Simulation summary

DFT-HSE06 predicts that Pt2S7Sn2Te (space group Cm) (+1.8% [001]/[010] shear strain) has a softest optical mode frequency at q = 0 (negative if unstable) of 71.74 cm⁻¹.

vdW-DF-cx predicts that Mg2IrAl3 (space group R-3m) has a DOS near E_F (about ±0.2 eV) of 0.349 states/eV per atom.

BEEF-vdW gives Ba4Zn (space group I4/m) an E_form of -0.10 eV atom⁻¹.

DFT-r2SCAN predicts that KNaNb2O6 (space group Pm) has a calculated E_gap of 2.43 eV.

DFT-PBEsol gives TaTiW2 (space group Fm-3m) a DOS near E_F (about ±0.2 eV) of 1.137 states/eV per atom, a mean Fermi speed of 5.505 10⁵ m/s, an isotropic shear modulus μ (Hill approximation) of 71.36 GPa, an E_Hill of 194.3 GPa, an elastic modulus C11 of 327.1 GPa and an elastic modulus C12 of 186.7 GPa.

DFT-PBEsol predicts that Cl5Fr2Na3 (space group C2/m) (remark: doubtful) has an orientationally averaged effective hole mass (harmonic average) of 3.447 m0.

SevenNet-l3i5 (machine-learned potential) gives AuPd6Pt (space group Fm-3m) a volume per atom of 15.7 Å^3/atom.

DFT-r2SCAN predicts that Mg2Nb2Se7 (space group C2/m) has a volume per atom of 28.6 Å^3/atom.